Simulation summary

- Al (Fm-3m), in uniaxial strain normal to (110), lateral lattice held: r2SCAN (remark: past the first instability in r2SCAN) spacing of the Al-Al neighbours stretched most by the load at 36% strain in tension 3.835 Å
- PtAl2 (Fm-3m), fluorite-type structure, in tension along [100], other stresses relaxed: r2SCAN (remark: past the first instability in r2SCAN) spacing of the Al-Al neighbours stretched most by the load at 55% strain in tension 4.572 Å, spacing of the Al-Al neighbours stretched most by the load at 57.5% strain in tension 4.645 Å, spacing of the Al-Al neighbours stretched most by the load at 60% strain in tension 4.719 Å, spacing of the Al-Al neighbours stretched most by the load at 62.5% strain in tension 4.793 Å